Calculated properties

| formula | space group | system | functional | remark | result |
|---|---|---|---|---|---|
| metal-insulator-metal stack (amorphous HfO2, TiN(001) electrodes) | - | N atom (bonded to 6 Ti at 1.97 to 2.46 Å; 2.1 Å from the defect's centre; 4.0 Å into the electrode from the electrode's outer plane) at interstitial O (3.2 Å into the electrode from the electrode's outer plane) in a stack | LAK ΔSCF on r2SCAN geometries | atoms' shifts narrowly missed their lab check; one small model of the interface; the stack has a lower, rebuilt form | core-level N 1s binding energy (from the Fermi level, calibrated to one measured line) 396.25 eV; core-level N 1s binding-energy shift (relative to the mean line inside the electrode without the defect) -0.81 eV |
| δ-Al3Pd2 | P-3m1, no. 164 | r2SCAN structure | LAK | - | mean Fermi velocity 10.5 ×10⁵ m/s |
| gas-phase dissociation SeEtF → SeEt + F | - | - | B2GP-PLYP-D3(BJ)//ωB97X-D3(BJ) | not checked against measurements | bond dissociation energy at 0 K 3.41 eV |
| ruthenium aluminide (RuAl) | Pm-3m, no. 221 | in shear on (123) along [11-1], other stresses relaxed | r2SCAN | run without spin, though a magnetic state lies lower at the highest stress | strain energy (at 1.4% shear strain) 0.8 meV/atom; strain energy (at 3.5% shear strain) 5.2 meV/atom; strain energy (at 7% shear strain) 21.2 meV/atom; strain energy (at 10.5% shear strain) 48.2 meV/atom; strain energy (at 14% shear strain) 86.1 meV/atom; strain energy (at 17.5% shear strain) 133.6 meV/atom |